Simulation summary

DFT-PBEsol predicts that MoSSe in P-6m2 (P-6m2 order with 5% unlike pairs) (remark: doubtful: it includes the strain energy of another functional's geometry) has a relative energy taking the P$\bar{6}$m2 atomic ordering with 30% unlike-species pairs as zero of -1.208 meV per atom.